Calculated properties

- C₇H₉LiO₉S in P1̄: r²SCAN+rVV10 energy above the ground-state hull 120 meV atom⁻¹, cohesive energy 4.78 eV per atom, mass density 1.80 g/cm^3
- KNa₂ZrF₈ in P2/m: DFT (r2SCAN) average atomic basin volume of potassium from Bader analysis 19.2 Å3, average atomic basin volume of sodium from Bader analysis 8.7 Å3, average atomic basin volume of zirconium from Bader analysis 9.8 Å3, average atomic basin volume of fluorine from Bader analysis 16.7 Å3
- La₂NiRh₂ in Cmce: DFT (r2SCAN) PDOS(E_F) of lanthanum 5d orbitals per eV per atom of La 0.38, PDOS(E_F) of lanthanum 4f orbitals per eV per atom of La 0.032, PDOS(E_F) of nickel 3d orbitals per eV per atom of Ni 0.53, PDOS(E_F) of rhodium 4d orbitals per eV per atom of Rh 0.24
- K2NpF8 in I4/mmm: DFT (r2SCAN) shortest Np–F bond length 2.11 Å, shortest K–F bond length 2.71 Å
- Co₃RhGa₄ in Pmmm: DFT (r2SCAN) magnetic moment 0.0 Bohr magnetons per atom
- TlCaI₃ in Cmcm: r²SCAN+rVV10 m_e* along a 0.36 m_e, m_e*[010] 0.65 m_e, m_e* along c 0.89 m_e
- Li₄MnWO₆ in C2: r²SCAN+U V/N 9 Å3/atom
- La₂Pd₂Ga₃ in C2/m: DFT (r2SCAN) elastic stiffness constant C44 46.1 GPa, elastic stiffness constant C55 28.5 GPa, elastic stiffness constant C66 24.2 GPa, elastic stiffness constant C15 15.4 GPa, elastic stiffness constant C25 -15.6 GPa, elastic stiffness constant C35 5.3 GPa